Simulation summary

Q: What does GGA-PBEsol give for a (001) film of ThN (about 13 Å thick, with Zr for the outermost Th)?
A: The average nearest-neighbor distance is 2.309 Å, the vertical distance between the top and bottom atoms is 9.819 Å and the shortest interatomic distance between a substituted site and the remainder of the film is 2.112 Å.

Q: What does r²SCAN give for the (11-20) face of Zr3C (zirconium carbide) (R-3m) (thickness t = 9.7 Å)?
A: The average nearest-neighbor distance is 2.432 Å, the film thickness measured between the outermost atomic centers is 8.145 Å and the shortest interatomic contact is 2.131 Å.

Task: estimate the r²SCAN result for the (010) face of ZrPdGe (zirconium palladium germanide) (P2_1/m) (thickness t = 3.9 Å).
Answer: average nearest-neighbor distance 2.574 Å, film thickness measured between the outermost atomic centers 3.287 Å and shortest interatomic contact 2.491 Å

Q: What does HSE give for the (100) face of SrSbO2Cl (Cmcm) (thickness t = 11.3 Å)?
A: The average nearest-neighbor distance is 2.322 Å, the film thickness measured between the outermost atomic centers is 11.47 Å and the shortest interatomic contact is 1.961 Å.

Task: estimate the r²SCAN result for the (110) face of MgIrRhAl intermetallic (F-43m) (thickness t = 8.5 Å).
Answer: average nearest-neighbor distance 2.568 Å, film thickness measured between the outermost atomic centers 6.918 Å and shortest interatomic contact 2.546 Å

Task: estimate the r²SCAN result for the (10-10) face of NiWP2 (nickel tungsten phosphide) (P6_3/mmc) (thickness t = 8.6 Å).
Answer: average nearest-neighbor distance 2.306 Å, film thickness measured between the outermost atomic centers 7.837 Å and shortest interatomic contact 2.196 Å

Q: What does HSE06+D3 give for a sheet of ordered W0.5Mo0.5SSe (C2/m) (3 layers thick)?
A: The average nearest-neighbor distance is 2.427 Å, the vertical distance between the top and bottom atoms is 16.36 Å and the mean spacing of neighbouring layers is 6.574 Å.

Q: What does GGA-PBEsol give for the (11-20) face of Mn4NiAuN2 (manganese nickel gold nitride) (P-6m2) (thickness t = 7.0 Å)?
A: The average nearest-neighbor distance is 2.038 Å, the film thickness measured between the outermost atomic centers is 5.746 Å and the shortest interatomic contact is 1.852 Å.

Q: What does r²SCAN give for the (100) face of LuPd2Si (lutetium palladium silicide) (Pnma) (thickness t = 7.1 Å)?
A: The average nearest-neighbor distance is 2.530 Å, the film thickness measured between the outermost atomic centers is 5.810 Å and the shortest interatomic contact is 2.392 Å.

Q: What does r²SCAN give for the (100) surface of Mg6AgAl (I4/mmm) (11.2 Å film)?
A: The average nearest-neighbor distance is 2.897 Å, the film thickness measured between the outermost atomic centers is 9.453 Å and the shortest interatomic contact is 2.738 Å.

Task: estimate the HSE result for the (100) face of SrZnO2 (strontium zinc oxide) (Pnma) (thickness t = 11.6 Å).
Answer: average nearest-neighbor distance 2.038 Å, film thickness measured between the outermost atomic centers 12.49 Å and shortest interatomic contact 1.817 Å

Q: What does r²SCAN give for the (110) surface of RuNi4Ga5 (P4/mmm) (6.2 Å film)?
A: The average nearest-neighbor distance is 2.465 Å, the film thickness measured between the outermost atomic centers is 4.450 Å and the shortest interatomic contact is 2.370 Å.

Q: What does GGA-PBEsol give for a (110) film of SrTiF6 (about 9 Å thick (on the ordered crystal's own axes), with Cl for the outermost F)?
A: The average nearest-neighbor distance is 2.009 Å, the vertical distance between the top and bottom atoms is 9.336 Å and the shortest interatomic distance between a substituted site and the remainder of the film is 2.235 Å.

Task: estimate the GGA-PBEsol result for a (110) film of Zr5NO2 (film thickness ~10 Å, plane indexed on the ordered lattice, S replacing the outermost O atoms).
Answer: average nearest-neighbor distance 2.188 Å, vertical distance between the top and bottom atoms 9.757 Å and shortest interatomic distance between a substituted site and the remainder of the film 2.425 Å

Q: What does r²SCAN give for the (010) surface of Ti2In (Cmcm) (14.4 Å film)?
A: The average nearest-neighbor distance is 2.779 Å, the film thickness measured between the outermost atomic centers is 11.95 Å and the shortest interatomic contact is 2.682 Å.

Task: estimate the r²SCAN result for the (001) face of Sc3SiSe2 (Immm) (thickness t = 11.5 Å).
Answer: average nearest-neighbor distance 2.666 Å, film thickness measured between the outermost atomic centers 9.944 Å and shortest interatomic contact 2.561 Å